| Formula | Symmetry | System | Method | Remark | Result |
|---|---|---|---|---|---|
| bare InAs(110) | - | band of the In-Cl stretch of Cl bonded to In (one mode per cell) at the reacting site after the step HfCl4 → HfCl3* + Cl*, lateral cell size 1.6 nm² | rev-vdW-DF2 | the product may have lower forms | average length of the bonds undergoing the stretching vibration 2.415 angstrom |
| Si(100)-(2×1) with every dimer capped by one NH₂ and one H, the NH₂ groups aligned on one side of the row | - | surface N atom (bonded to 2 H and Si, and to In of the adsorbate; 0.1 Å below the adsorbate-free surface's top heavy atom) beside the adsorbed product of the step N-H* + InMe3 → N-InMe2* + CH4, coverage 0.85 × 10¹⁴ cm⁻² | r2SCAN ΔSCF on r2SCAN+rVV10 geometries | its lab check passed, but had no case like this; the product may have lower forms | N 1s BE (vs. E_vac of the adsorbate-free surface, one-point calibration to experiment) 403.31 eV |
| anatase TiO₂:La,V (1 La and 1 V at Ti sites, 16-formula-unit cell) | - | lowest-energy configuration in the search, zero-stress geometry, symmetry P1, a ≤ b along the parent anatase axes, single-domain crystal at constant strain, 0 K | GGA-PBEsol | the same calculation in r2SCAN+rVV10 missed its lab check; the cell is polar, so this may be a frozen ferroelectric's response | minimum principal static relative permittivity 30.7; intermediate principal value of the static permittivity tensor 49.0; maximum principal static relative permittivity 55.4 |
| amorphous SiO₂ with 4.1 OH/nm² | - | band of the symmetric N-C stretch of CH3 bonded to N (one mode per cell) at the reacting site after the step O-H* + SiMe3(NMe2) → O-SiMe2(NMe2)* + CH4, lateral cell size 1.5 nm² | r2SCAN+rVV10 | one small patch, and a learned potential made the glass; noisy force constants; the product may have lower forms | Cartesian IFC between the bonded atoms in the bond direction 18.3 eV/Å²; assigned motion's contribution to the vibrational band 72 % |
| amorphous Ga-Zn mixed oxide with a molar Ga-to-Zn ratio of 2:1 | - | Zn atom (bonded to 4 O; 3.51 Å from the defect) at an O vacancy (charge +2; the missing O was bonded to 2 Ga and 1 Zn; nearest metals Ga at 2.3 Å, Zn at 2.3 Å, Ga at 2.4 Å, Ga at 3.1 Å and Ga at 3.4 Å) | HSE06 on r2SCAN geometries | such values missed their lab check; a learned potential made the glass | ⁶⁷Zn quadrupole coupling C_Q (eQV_zz/h) 13.0 MHz |
| clean Ta(110) | - | surface Ta atom (bonded to H and 10 Ta; level with the adsorbate-free surface's top heavy atom; one of 2 alike) beside reacted C2H4 (split into C2H2 (on Ta) and 2 × H (on Ta)), coverage 0.81 × 10¹⁴ cm⁻² | r2SCAN ΔSCF on r2SCAN+rVV10 geometries | other products may be lower | BE(Ta 4f7/2) relative to the Fermi edge with single-line experimental calibration 21.93 eV; ΔEB(Ta 4f7/2) relative to the substrate line 0.36 eV; Ta 4f7/2 BE shift from the substrate line (initial-state part only) 0.45 eV; Ta 4f7/2 final-state shift vs. the substrate line -0.09 eV |
| oxygen interstitial (O_i) in amorphous In-Ga oxide with In:Ga = 1:5 | - | at a site where it sits at charge 0 as a peroxide ion, one O bonded to Ga at 1.87 and 2.12 Å, the other O to Ga at 1.89 Å | HSE06 (relaxed in HSE06) | a learned potential made the glass; not checked against measurements, and a related check on crystals missed; one site in one model; includes a lasting rearrangement of the glass | (-/2-) charge transition level below the CBM 1.89 eV; (-/2-) charge transition level above the VBM 1.43 eV |
| clean AlN(101̄0) surface | - | etch step SF6(g) → 3 F (each on 1 Al) + SF3 (on 1 N) (SF6 breaking its S-F bond), periodic slab with a lateral area of 0.93 nm² | r2SCAN+rVV10 | not checked against measurements; a spin crossing wasn't calculated | intrinsic activation barrier (referenced to the adsorbed reactants) 0.14 eV; barrier height relative to the separated reactants -0.28 eV; back-reaction barrier 5.64 eV; effective barrier (largest energy rise from an earlier to a later state along the pathway) 0.14 eV |
| Si0.5Ge0.5(100), with OH on each dimer's Si and H on its Ge, on alternate sides of the row | - | surface Ge atom (bonded to H, Si and Ge, and to Ru of the adsorbate; 1.4 Å below the adsorbate-free surface's top heavy atom) beside reacted RuO4 (split into O2Ru (on Ge and Si), O (on Si) and O (on Ge and Si)), coverage 0.82 per nm² | r2SCAN ΔSCF on r2SCAN+rVV10 geometries | its lab check passed, but had no case like this; one random arrangement of the alloy; a 3p hole stands in for the 3d one; other products may be lower | Ge 3d5/2 BE (vs. E_vac of the adsorbate-free surface, one-point calibration to experiment) 33.43 eV; ΔEB(Ge 3d5/2) relative to the substrate line 0.12 eV; Ge 3d5/2 BE shift from the substrate line (initial-state part only) -0.09 eV; Ge 3d5/2 final-state shift vs. the substrate line 0.21 eV |
| ZrSi2 | Cmcm | C49 structure, axes c < a < b, in shear on (100) along [001], other stresses relaxed | RPBE | - | shear force per unit deformed area at 1.4% shear strain 1.64 GPa; shear force per unit deformed area at 3.5% shear strain 4.05 GPa; shear force per unit deformed area at 7% shear strain 7.84 GPa; shear force per unit deformed area at 10.5% shear strain 11.1 GPa |
| hydroxylated (0001) surface of α-Al₂O₃ at a bridging OH coverage of 15.3 nm⁻² | - | band of the Al-O stretch of OH bonded to two Al and Mo (mixed with the Al-O stretch of O bonded to two Al and Mo; one mode per cell) at the reacting site after the step O-H* + O-MoF5* → (O)2MoF4* + HF (earlier: MoF6 binds at O-H and loses F as HF), lateral cell size 1.4 nm² | GGA-PBEsol | not checked against measurements; the product may have lower forms; less sure, as it couples to atoms that were held | infrared intensity per cell for polarization perpendicular to the surface 8.5 km/mol |
| H_O in a-InTiO (In:Ti = 5:1) | - | defect charge +1, H bridging two Ti at 1.86 and 1.99 Å, H to nearest O 2.37 Å | r2SCAN meta-GGA | a learned potential made the glass; this method's wavenumbers just missed their lab check | maximum harmonic vibrational wavenumber of H 1319 cm⁻¹; q_Bader(H) -0.56 e |
| Ni₃Si | Pm3̄m, no. 221 | L1_2 phase, under uniaxial tensile stress along [110] | r2SCAN meta-GGA | past the first instability in r2SCAN | ε_trans (⊥ load, ⊥ [001]) at ε_axial = +5% -0.3 %; ε_trans (⊥ load, ⊥ [001]) at ε_axial = +7.5% -0.5 %; ε_trans (⊥ load, ⊥ [001]) at ε_axial = +8.1% -0.5 %; ε_trans (⊥ load, ⊥ [001]) at ε_axial = +8.8% -0.5 %; ε_trans (⊥ load, ⊥ [001]) at ε_axial = +9.3% -0.6 %; ε_trans (⊥ load, ⊥ [001]) at ε_axial = +10% -0.5 % |
| substitutional Ge on an In site with added H near the amorphous HfO₂/amorphous In₂O₃ interface | - | in the amorphous In₂O₃, 3.1 Å away from interface 1 | HSE06 hybrid DFT | one site in one model; includes a wider rearrangement of the stack; its depth differs with its charge; not checked against measurements | energy gain on capture of a free H atom (positive if bound), Fermi level at the a-In₂O₃ valence band maximum 5.55 eV; energy released on binding a free H atom, with the Fermi level at mid-gap of amorphous In₂O₃ 4.53 eV |
| Si2N2O | Cmc21 | F on O's site, net spin 1 μB at charge 0 and 0 μB at charge -1, in a metastable form at charge -1 | HSE06 hybrid DFT | one charge is never the lowest (negative U); such energies were too low in their lab check | vertical photoluminescence energy for electron capture at charge 0 0.58 eV; vertical electron photoionization energy of the defect in charge state -1 3.45 eV; vertical emission energy for radiative hole capture at charge state -1 3.14 eV; optical ionization energy (vertical) for hole detrapping from charge 0 6.02 eV |
| terminal O atom attached to only one Si near the a-SiO₂/monolayer MoS₂ heterointerface | - | 1.1 Å into the amorphous SiO2 from interface 2, total charge 0, reaction: O-H + H′2 → O-H′ + HH′ | r2SCAN+rVV10 | one path at one site in one model; the same calculation in HSE06 missed its lab check | energy of the initial state with respect to a lone neutral passivated site and a free H₂ molecule -0.11 eV; TS energy vs. isolated neutral passivated site + H₂(g) 2.84 eV; FS energy vs. lone neutral passivated center and H₂(g) -0.11 eV |